Relaxed structures from a DFT study of interstitial Ag at the perfect screw dislocation in ZnS (F-43m)

They can include metastable forms and reference structures, such as a clean host or a free molecule. Learned potentials proposed many of the starting structures, and made any amorphous part.

The defect in the dipole's cell (AgS288Zn288, charge +2), relaxed in r2SCAN:
577
Lattice="20.1315 -18.6379 1.9058 19.5898 18.6379 -1.9058 0 0 15.2456" pbc="T T T"
Zn 13.952 9.648 -0.68
Zn 27.18 9.757 -0.749
Zn 24.97 6.649 -0.648
S 24.978 8.977 -0.602
S 13.954 11.978 -0.63
S 22.778 5.851 -0.536
Zn 18.36 6.573 -0.528
S 18.365 8.904 -0.538
Zn 20.558 9.705 -0.512
S 20.553 12.036 -0.399
Zn 16.146 12.767 -0.438
Zn 22.744 12.837 -0.435
S 16.111 15.093 -0.194
S 22.701 15.166 -0.21
Zn 18.293 15.902 -0.141
S 1.885 -0.382 0.161
Zn 4.064 0.429 0.212
Zn 37.189 0.351 0.242
Zn 25.144 -2.651 0.283
S 34.995 -0.461 0.328
Zn 11.915 -2.742 0.397
S 8.471 -0.347 0.407
S 4.031 2.752 0.444
Zn 6.222 3.535 0.619
Zn 32.77 3.474 0.646
S 6.224 5.864 0.669
Zn 29.69 -5.901 0.839
S 32.715 5.803 0.785
S 29.776 -3.567 0.858
S 30.494 2.839 0.906
Zn 8.433 6.6 0.89
Zn 28.286 6.636 1.017
Zn 10.647 9.664 0.979
Zn 9.792 -5.756 1.125
S 10.656 2.678 1.066
S 12.855 5.774 1.124
S 28.286 8.965 1.129
Zn 10.634 0.351 1.16
S 26.083 5.877 1.245
S 15.062 8.876 1.235
S 7.59 -6.548 1.305
Zn 12.864 3.438 1.27
Zn 26.065 3.558 1.304
Zn 15.057 6.544 1.282
Zn 23.865 9.743 1.319
S 9.806 -3.425 1.359
Zn 30.233 0.691 1.411
S 17.284 2.678 1.443
S 19.473 5.811 1.383
Zn 21.664 6.615 1.371
S 21.67 8.945 1.386
Zn 17.258 9.666 1.365
S 23.862 12.074 1.449
S 23.886 2.753 1.463
Zn 19.473 3.482 1.49
S 17.255 11.997 1.461
Zn 19.444 12.8 1.519
Zn 31.863 -2.872 1.596
Zn 5.295 -2.66 1.629
S 15.126 -0.46 1.566
S 28.214 -0.383 1.557
S 21.73 -0.387 1.735
Zn 17.308 0.35 1.654
Zn 23.898 0.435 1.689
S 19.404 15.128 1.742
Zn 21.587 15.939 1.723
S 19.656 -3.512 2.057
Zn 15.248 -2.764 2.073
Zn 21.834 -2.706 2.076
S 5.171 -0.355 2.1
S 38.312 -0.418 2.114
Zn 0.775 0.393 2.087
S 26.275 -3.455 2.232
Zn 19.753 -15.155 2.318
S 17.514 -6.634 2.348
Zn 19.702 -5.839 2.29
S 13.079 -3.554 2.308
Zn 33.856 0.331 2.282
Zn 7.34 0.451 2.315
S 17.558 -15.956 2.364
S 19.743 -12.824 2.429
Zn 21.939 -12.029 2.442
S 21.939 -9.695 2.427
Zn 17.524 -8.964 2.449
S 24.128 -6.574 2.362
Zn 15.334 -12.071 2.532
Zn 24.136 -8.911 2.496
Zn 26.327 -5.803 2.48
Zn 28.463 -2.746 2.508
S 33.836 2.661 2.518
S 7.336 2.768 2.535
S 15.327 -9.743 2.58
Zn 13.102 -5.869 2.553
S 31.683 -0.534 2.573
S 28.563 -9.701 2.687
Zn 31.615 6.606 2.723
S 30.79 -6.643 2.794
S 9.543 5.809 2.825
Zn 10.901 -8.907 2.862
Zn 9.539 3.474 2.929
Zn 29.356 3.599 2.878
S 29.387 5.896 2.924
S 11.755 8.886 2.908
S 10.9 -6.575 2.986
Zn 11.753 6.553 3.011
Zn 13.961 9.635 3.134
Zn 27.179 9.758 3.062
Zn 32.991 -5.907 3.185
Zn 6.471 -5.777 3.242
S 11.803 -0.52 3.213
S 13.97 2.646 3.206
S 27.181 2.778 3.201
S 16.166 5.772 3.202
Zn 24.968 6.652 3.163
S 24.977 8.979 3.209
S 13.969 11.963 3.188
Zn 16.165 3.44 3.327
S 22.776 5.852 3.274
Zn 18.36 6.572 3.282
S 18.367 8.903 3.271
Zn 20.559 9.705 3.298
Zn 8.591 -2.616 3.416
Zn 13.978 0.307 3.424
S 20.586 2.717 3.408
Zn 22.77 3.526 3.366
S 20.555 12.036 3.411
Zn 16.157 12.761 3.375
Zn 22.746 12.838 3.375
S 33.003 -3.581 3.469
S 6.423 -3.442 3.487
Zn 27.115 0.474 3.499
Zn 35.171 -2.761 3.648
S 18.433 -0.42 3.59
S 24.98 -0.368 3.625
Zn 20.612 0.392 3.619
S 16.132 15.086 3.625
S 22.705 15.167 3.6
Zn 18.308 15.903 3.673
Zn 18.539 -2.737 3.939
S 16.363 -3.543 3.996
S 22.95 -3.483 4.013
S 1.889 -0.381 3.969
Zn 4.067 0.43 4.022
Zn 37.195 0.357 4.048
Zn 25.127 -2.679 4.086
S 35.006 -0.455 4.129
S 20.864 -15.918 4.212
S 20.815 -6.605 4.208
Zn 16.404 -5.866 4.25
Zn 23.005 -5.814 4.246
Zn 11.913 -2.742 4.207
S 8.472 -0.347 4.218
Zn 16.453 -15.185 4.294
Zn 23.055 -15.118 4.258
Zn 18.633 -12.062 4.342
Zn 20.826 -8.938 4.326
S 4.033 2.754 4.254
S 16.435 -12.854 4.421
S 23.049 -12.788 4.351
S 18.631 -9.73 4.352
S 25.25 -9.671 4.418
S 14.215 -6.644 4.448
S 27.454 -6.566 4.416
Zn 6.223 3.537 4.43
Zn 25.247 -12.005 4.466
Zn 14.219 -8.969 4.5
S 29.689 -3.472 4.471
Zn 32.728 3.463 4.457
S 6.226 5.866 4.479
Zn 27.457 -8.91 4.565
Zn 29.666 -5.815 4.638
Zn 30.492 0.379 4.637
S 32.709 5.793 4.598
S 12.01 -9.703 4.74
S 30.507 2.703 4.673
Zn 8.435 6.603 4.701
Zn 10.643 9.687 4.778
Zn 9.791 -5.755 4.937
S 10.657 2.676 4.878
S 12.858 5.767 4.941
Zn 28.272 6.661 4.862
Zn 10.635 0.35 4.972
S 15.069 8.867 5.049
S 28.281 8.983 4.951
S 7.589 -6.546 5.117
Zn 12.866 3.433 5.084
Zn 26.058 3.562 5.115
S 26.075 5.882 5.059
Zn 15.061 6.537 5.095
Zn 23.864 9.746 5.13
S 9.804 -3.424 5.171
S 19.471 5.812 5.195
Zn 21.662 6.616 5.182
S 21.67 8.947 5.197
Zn 17.262 9.662 5.178
Zn 31.809 -2.752 5.348
S 28.328 -0.362 5.322
S 17.282 2.678 5.255
S 23.878 2.755 5.277
Zn 19.471 3.483 5.301
S 17.262 11.992 5.275
S 23.861 12.077 5.261
Zn 19.449 12.798 5.331
Zn 5.298 -2.658 5.44
S 15.123 -0.46 5.378
Zn 17.305 0.35 5.465
Zn 23.884 0.435 5.514
Zn 21.594 15.939 5.536
S 21.718 -0.386 5.552
S 19.414 15.126 5.555
S 19.649 -3.514 5.867
Zn 15.245 -2.764 5.881
Zn 21.826 -2.705 5.884
S 5.174 -0.353 5.91
S 38.321 -0.417 5.918
Zn 0.782 0.395 5.896
S 26.27 -3.453 6.035
Zn 19.756 -15.153 6.131
Zn 19.699 -5.841 6.1
S 13.077 -3.554 6.118
Zn 33.875 0.32 6.083
Zn 7.343 0.453 6.126
S 17.562 -15.953 6.178
S 19.744 -12.822 6.241
S 21.94 -9.694 6.239
S 17.512 -6.637 6.159
S 24.129 -6.571 6.173
Zn 28.439 -2.642 6.174
Zn 15.328 -12.079 6.345
Zn 21.94 -12.028 6.254
Zn 17.521 -8.968 6.261
Zn 24.137 -8.908 6.306
Zn 26.329 -5.796 6.287
S 31.696 -0.525 6.321
S 33.834 2.656 6.321
S 7.337 2.77 6.346
S 15.324 -9.749 6.391
Zn 13.101 -5.868 6.365
S 28.565 -9.697 6.497
Zn 31.604 6.595 6.533
S 30.782 -6.615 6.574
Zn 29.385 3.515 6.623
S 9.544 5.811 6.635
Zn 10.901 -8.904 6.677
Zn 9.541 3.476 6.74
S 29.394 5.84 6.717
S 11.75 8.898 6.711
S 10.899 -6.572 6.798
Zn 11.751 6.563 6.819
Zn 13.96 9.633 6.94
Zn 27.176 9.766 6.884
Zn 32.986 -5.898 6.982
S 11.804 -0.52 7.026
S 13.971 2.644 7.021
S 27.186 2.776 6.996
S 16.168 5.771 7.018
Zn 24.961 6.659 6.974
S 24.974 8.985 7.022
S 13.969 11.96 6.983
Zn 6.471 -5.776 7.054
Zn 16.166 3.439 7.142
S 22.772 5.856 7.087
Zn 18.362 6.571 7.096
S 18.368 8.902 7.087
Zn 20.56 9.705 7.112
S 32.978 -3.578 7.216
Zn 8.591 -2.615 7.229
Zn 13.979 0.305 7.238
Zn 27.182 0.462 7.211
S 20.582 2.719 7.221
Zn 22.765 3.53 7.176
S 20.555 12.036 7.227
Zn 16.155 12.759 7.182
Zn 22.746 12.838 7.189
S 6.422 -3.44 7.3
Zn 35.149 -2.769 7.445
S 18.427 -0.42 7.402
S 25.018 -0.354 7.421
Zn 20.603 0.395 7.431
S 16.13 15.085 7.42
S 22.703 15.167 7.416
Zn 18.307 15.9 7.479
Zn 18.527 -2.738 7.745
S 16.355 -3.546 7.806
S 22.948 -3.478 7.818
S 1.896 -0.38 7.777
Zn 4.073 0.432 7.833
Zn 25.122 -2.663 7.875
S 35.025 -0.462 7.926
Zn 37.208 0.357 7.852
S 20.868 -15.917 8.023
S 20.814 -6.604 8.019
Zn 11.915 -2.742 8.02
S 8.471 -0.345 8.03
Zn 16.446 -15.187 8.105
Zn 23.057 -15.117 8.07
Zn 20.826 -8.938 8.137
Zn 16.4 -5.869 8.061
Zn 23.004 -5.81 8.053
S 4.035 2.755 8.066
S 16.434 -12.855 8.233
S 23.051 -12.786 8.162
Zn 18.633 -12.063 8.153
S 18.631 -9.73 8.164
S 25.251 -9.669 8.228
S 27.454 -6.563 8.223
S 29.686 -3.456 8.155
Zn 6.225 3.539 8.241
Zn 25.248 -12.004 8.277
Zn 14.215 -8.975 8.31
S 14.212 -6.649 8.259
Zn 30.51 0.378 8.303
Zn 32.731 3.457 8.259
S 6.227 5.867 8.29
Zn 27.457 -8.907 8.374
Zn 29.662 -5.796 8.42
S 32.71 5.79 8.407
S 30.514 2.697 8.465
Zn 8.436 6.604 8.511
S 12.006 -9.712 8.551
Zn 10.639 9.698 8.582
S 10.657 2.679 8.69
Zn 28.285 6.637 8.65
Zn 9.792 -5.754 8.75
Zn 10.634 0.352 8.784
S 12.856 5.773 8.75
S 28.285 8.966 8.756
S 7.588 -6.54 8.932
Zn 12.865 3.438 8.895
Zn 26.06 3.571 8.898
S 26.077 5.889 8.862
Zn 15.059 6.543 8.907
S 15.064 8.874 8.862
Zn 23.863 9.746 8.945
S 9.805 -3.422 8.984
S 19.472 5.812 9.009
Zn 21.663 6.617 8.997
S 21.669 8.946 9.012
Zn 17.259 9.665 8.99
Zn 31.804 -2.759 9.094
S 28.34 -0.342 9.106
S 17.283 2.677 9.069
S 23.882 2.759 9.082
Zn 19.472 3.483 9.116
S 17.254 11.996 9.088
S 23.861 12.077 9.075
Zn 19.443 12.8 9.144
S 15.124 -0.461 9.192
Zn 5.296 -2.658 9.254
Zn 17.306 0.349 9.281
Zn 23.893 0.439 9.297
Zn 21.585 15.939 9.35
S 21.723 -0.382 9.356
S 19.402 15.128 9.371
S 19.632 -3.516 9.673
Zn 15.248 -2.765 9.697
Zn 21.801 -2.701 9.674
S 5.172 -0.353 9.724
S 38.336 -0.418 9.721
Zn 0.794 0.396 9.704
S 26.265 -3.449 9.828
Zn 28.432 -2.624 9.838
Zn 19.756 -15.153 9.942
Zn 19.696 -5.843 9.91
S 13.078 -3.555 9.931
Zn 33.893 0.321 9.866
Zn 7.342 0.453 9.939
S 17.563 -15.954 9.987
S 21.94 -9.694 10.05
S 17.509 -6.638 9.97
S 24.127 -6.57 9.982
S 31.711 -0.522 10.005
S 19.745 -12.822 10.052
Zn 21.94 -12.028 10.065
Zn 17.52 -8.969 10.071
Zn 24.137 -8.908 10.116
Zn 26.325 -5.795 10.088
S 33.836 2.655 10.129
Zn 15.327 -12.08 10.155
S 15.323 -9.75 10.202
Zn 13.101 -5.87 10.176
S 7.337 2.771 10.158
S 28.564 -9.696 10.306
Zn 31.609 6.595 10.339
S 30.77 -6.601 10.371
Zn 29.401 3.514 10.411
S 9.544 5.814 10.446
Zn 10.9 -8.908 10.487
S 29.4 5.838 10.522
S 11.747 8.905 10.515
S 10.899 -6.576 10.609
Zn 9.54 3.478 10.551
Zn 11.75 6.569 10.628
Zn 27.18 9.756 10.689
Zn 32.986 -5.923 10.777
S 11.804 -0.52 10.837
S 13.971 2.647 10.832
S 27.186 2.816 10.793
S 16.166 5.774 10.829
Zn 24.969 6.651 10.786
S 24.977 8.979 10.833
Zn 13.956 9.645 10.754
S 13.954 11.974 10.802
Zn 6.47 -5.774 10.869
Zn 27.15 0.52 10.929
S 22.776 5.853 10.899
Zn 18.36 6.573 10.908
S 18.365 8.904 10.899
Zn 20.558 9.706 10.924
S 32.992 -3.603 10.96
Zn 8.591 -2.615 11.041
Zn 13.978 0.307 11.049
S 20.588 2.717 11.033
Zn 16.165 3.442 10.954
Zn 22.772 3.527 10.985
S 20.552 12.036 11.038
Zn 16.145 12.765 10.995
Zn 22.744 12.838 11.001
S 6.422 -3.439 11.114
Zn 35.159 -2.771 11.243
S 18.435 -0.421 11.215
S 25.016 -0.349 11.218
Zn 20.613 0.392 11.243
S 16.108 15.091 11.24
S 22.701 15.167 11.227
Zn 18.289 15.903 11.295
S 16.362 -3.544 11.621
S 22.898 -3.489 11.612
Zn 18.538 -2.738 11.566
Zn 25.04 -2.666 11.625
S 1.888 -0.38 11.596
Zn 4.067 0.43 11.647
Zn 37.232 0.359 11.65
S 35.055 -0.459 11.705
S 20.869 -15.916 11.834
S 20.809 -6.608 11.83
Zn 11.915 -2.742 11.832
S 8.471 -0.346 11.842
Zn 16.448 -15.187 11.914
Zn 23.059 -15.116 11.881
Zn 20.823 -8.941 11.948
Zn 16.402 -5.868 11.873
Zn 23 -5.822 11.864
S 29.693 -3.447 11.906
S 4.034 2.754 11.878
S 16.435 -12.855 12.043
S 23.051 -12.786 11.973
Zn 18.632 -12.064 11.964
S 18.629 -9.731 11.975
S 25.25 -9.669 12.04
S 27.45 -6.568 12.026
Zn 30.601 0.389 11.972
Zn 25.249 -12.004 12.088
Zn 14.216 -8.974 12.121
S 14.213 -6.648 12.07
Zn 6.223 3.538 12.053
Zn 32.736 3.461 12.065
S 6.226 5.867 12.102
Zn 27.458 -8.915 12.185
Zn 29.645 -5.787 12.223
S 32.713 5.791 12.218
S 30.518 2.692 12.269
Zn 8.435 6.605 12.324
S 12.008 -9.712 12.361
Zn 10.64 9.701 12.388
S 10.657 2.679 12.501
Zn 28.29 6.632 12.457
Zn 9.792 -5.756 12.561
Zn 10.634 0.352 12.595
S 12.855 5.776 12.559
S 28.287 8.961 12.566
S 7.589 -6.548 12.741
Zn 12.864 3.44 12.705
Zn 26.065 3.56 12.72
S 26.082 5.88 12.678
Zn 15.058 6.546 12.718
S 15.06 8.878 12.673
S 9.806 -3.425 12.795
Zn 31.916 -2.784 12.834
S 19.473 5.812 12.819
Zn 21.664 6.615 12.807
S 21.67 8.945 12.822
Zn 17.256 9.668 12.801
Zn 23.865 9.743 12.755
S 28.328 -0.219 12.872
S 17.285 2.678 12.879
S 23.887 2.754 12.896
Zn 19.473 3.483 12.926
S 17.25 11.999 12.898
S 23.861 12.074 12.885
S 15.126 -0.46 13.002
Zn 19.44 12.8 12.955
Zn 5.294 -2.658 13.066
Zn 28.075 -2.486 13.088
Zn 17.308 0.35 13.091
Zn 23.901 0.436 13.109
S 21.734 -0.386 13.17
S 19.399 15.128 13.178
Zn 21.582 15.938 13.16
S 19.652 -3.512 13.494
Zn 15.248 -2.764 13.508
Zn 21.83 -2.703 13.517
S 5.171 -0.353 13.536
S 38.311 -0.416 13.549
Zn 0.775 0.392 13.523
S 26.15 -3.479 13.598
S 31.844 -0.59 13.59
Zn 19.7 -5.841 13.724
S 13.079 -3.555 13.743
Zn 33.984 0.329 13.665
S 17.565 -15.952 13.798
Zn 19.758 -15.151 13.752
S 17.512 -6.636 13.783
S 24.123 -6.576 13.795
Zn 7.341 0.452 13.75
S 19.745 -12.821 13.863
Zn 21.94 -12.029 13.876
S 21.937 -9.696 13.861
Zn 17.521 -8.967 13.883
Zn 24.133 -8.914 13.929
Zn 26.332 -5.834 13.901
S 33.835 2.656 13.941
Zn 15.33 -12.078 13.965
S 15.324 -9.748 14.014
Zn 13.102 -5.87 13.988
S 7.336 2.769 13.97
S 28.564 -9.693 14.12
Zn 31.608 6.594 14.149
S 30.769 -6.593 14.173
Zn 29.382 3.496 14.21
Zn 10.901 -8.909 14.297
S 9.543 5.813 14.258
S 29.4 5.827 14.331
S 11.744 8.905 14.327
S 10.9 -6.577 14.42
Zn 9.539 3.477 14.363
Zn 11.749 6.569 14.437
Zn 32.98 -5.885 14.603
S 11.804 -0.52 14.648
S 13.97 2.647 14.641
S 27.188 2.789 14.623
S 16.166 5.774 14.638
Zn 6.471 -5.777 14.677
S 32.958 -3.572 14.835
Zn 27.145 0.495 14.837
S 20.589 2.716 14.843
Zn 16.165 3.442 14.763
Zn 22.773 3.526 14.798
S 6.422 -3.442 14.923
Zn 8.591 -2.616 14.851
Ag 29.93 -1.416 14.889
Zn 13.978 0.307 14.859
S 18.436 -0.42 15.025
S 25.014 -0.357 15.04
Zn 35.126 -2.773 15.069
Zn 20.615 0.392 15.053
S 16.363 -3.544 15.432
S 22.966 -3.476 15.449
Zn 18.538 -2.737 15.377
S 20.865 -15.919 15.646
S 20.817 -6.602 15.642
Zn 16.45 -15.181 15.725
Zn 23.055 -15.119 15.693
Zn 16.402 -5.867 15.685
Zn 23.008 -5.81 15.682
S 23.049 -12.789 15.785
Zn 18.635 -12.061 15.776
S 18.632 -9.728 15.786
Zn 20.827 -8.936 15.76
S 16.436 -12.851 15.855
Zn 25.247 -12.008 15.9
S 25.248 -9.673 15.852
Zn 14.216 -8.974 15.932
S 14.213 -6.647 15.882
S 27.454 -6.568 15.851
Zn 27.453 -8.915 16
S 12.007 -9.713 16.173
